{"formula": "Ni5CuGa4", "sg": "P4/mmm", "case": "-2.4% biaxial strain in the (001) plane", "xc": "PET-OMAD-S (machine-learned potential)", "total energy per atom referenced to zero strain [meV per atom]": 2.421, "average in-plane normal stress (+ tensile, − compressive) [GPa]": -0.982}
{"formula": "trigonal CdCu7O8", "sg": "P3m1", "case": "-1% (0001) biaxial strain", "xc": "PET-OMat-S (machine-learned potential)", "total energy per atom referenced to zero strain [meV per atom]": 1.139, "average in-plane normal stress (+ tensile, − compressive) [GPa]": -1.511}
{"formula": "tetragonal TiNi4Al5", "sg": "P4/mmm", "case": "-2% (001) biaxial strain", "xc": "SevenNet-0 (machine-learned potential)", "total energy per atom referenced to zero strain [meV per atom]": 3.196, "average in-plane normal stress (+ tensile, − compressive) [GPa]": -2.026}
{"formula": "tetragonal TaV5Rh2", "sg": "P-4m2", "case": "-2% (001) biaxial strain", "xc": "DFT-PBEsol", "total energy per atom referenced to zero strain [meV per atom]": 17.82, "average in-plane normal stress (+ tensile, − compressive) [GPa]": -10.48}
{"formula": "monoclinic NbAs2", "sg": "C2/m", "case": "-1.2% (001) biaxial strain", "xc": "DFT-HSE06", "total energy per atom referenced to zero strain [meV per atom]": 5.427, "average in-plane normal stress (+ tensile, − compressive) [GPa]": -3.980}
{"formula": "SiO2", "sg": "I41/amd", "case": "-0.5% uniaxial strain along [100]", "xc": "MACE-MPA-0 (machine-learned potential)", "total energy per atom referenced to zero strain [meV per atom]": 0.181, "uniaxial stress (tension positive) [GPa]": -0.566}
{"formula": "cubic Y2Si2O7", "sg": "Fd-3m", "case": "+1% uniaxial deformation along [110]", "xc": "DFT-r2SCAN", "total energy per atom referenced to zero strain [meV per atom]": 1.022, "uniaxial stress (tension positive) [GPa]": 3.447}
{"formula": "Ti3Pt", "sg": "Pm-3n", "case": "+1.5% shear strain between [110] and [001]", "xc": "PET-OMAD-S (machine-learned potential)", "total energy per atom referenced to zero strain [meV per atom]": 0.844, "shear component of the stress tensor [GPa]": 1.155}
{"formula": "rhombohedral Sn7S2Se2Te3", "sg": "R-3m", "case": "-2.4% (0001) biaxial strain", "xc": "DFT-PBEsol", "total energy per atom referenced to zero strain [meV per atom]": 6.922, "average in-plane normal stress (+ tensile, − compressive) [GPa]": -1.653}
{"formula": "orthorhombic VAu2", "sg": "Cmcm", "case": "+3.6% (010) biaxial strain", "xc": "MACE-MPA-0 (machine-learned potential)", "remark": "doubtful", "total energy per atom referenced to zero strain [meV per atom]": 33.16, "average in-plane normal stress (+ tensile, − compressive) [GPa]": 8.047}
{"formula": "triclinic CuV2O6", "sg": "P-1", "case": "-2.4% (001) biaxial strain, out-of-plane dimension fixed", "xc": "PET-OMat-S (machine-learned potential)", "total energy per atom referenced to zero strain [meV per atom]": 6.216, "average in-plane normal stress (+ tensile, − compressive) [GPa]": -3.141}
{"formula": "trigonal Hg2Cd4S3Se3", "sg": "P3m1", "case": "+1.6% (0001) biaxial strain", "xc": "Stillinger-Weber (force field)", "total energy per atom referenced to zero strain [meV per atom]": 4.846, "average in-plane normal stress (+ tensile, − compressive) [GPa]": 1.815}